{"formula": "the reaction NH3* → NH2* + H* on Mo(110) precovered with 1.1 C6H6 per nm²", "case": "1.75 nm² cell", "xc": "harmonic transition-state theory on optB88-vdW//rev-vdW-DF2", "remark": "the same calculation in rev-vdW-DF2 missed its lab check on clean surfaces' barriers; any barrier to entering the layer is left out", "log10(sr) at 300 °C, with sr the reactive sticking coefficient without blocking by the layer": -0.6}